Calculated properties

Si₂₈B₂₄N₅₄C₈H₁₀ model of amorphous SiBCN with 8 at.% hydrogen, reaction Si-N + HF → Si-F + H-N of one molecule with one Si-N bond, lowest among the bonds of this kind examined by PBE0-D3(BJ) on r2SCAN+rVV10 geometries (remark: barely checked against measurements; the glass is a bond-switching model; this glass's gap and easiest reactions may be those of defects; probably about 0.2 eV too low, to judge by coupled cluster on molecules; the molecule may have easier ways to react; the attacked bond doesn't fully break) → ΔE‡ (relative to the separated gas molecule and glass) -0.61 eV
O vacancy with added N near the interface of amorphous HfO2 on monolayer WSe2, 2.0 angstroms inside the HfO₂ (amorphous) from interface 1 by r2SCAN+rVV10 (remark: one site in one model; includes a wider rearrangement of the stack; not checked against measurements) → binding energy with respect to atomic N (positive = exothermic binding), q = +1 → +1 5.23 eV